Cs2AgF3 [Immm] was studied in r2SCAN+SOC, where its atomic volume equals 22 Å^3/atom.